Within hybrid DFT (HSE06), the (101) face of tetragonal BaAl2Si2 [I4/mmm] (12.0 Å thick) (remark: doubtful: it includes the strain energy of another functional's geometry) is found to have a specific surface energy of 0.77 J m⁻².